Calculated properties

We ran WC on trigonal In2AlP3 in P-3m1 and found that its theoretical band gap is 0.00 eV.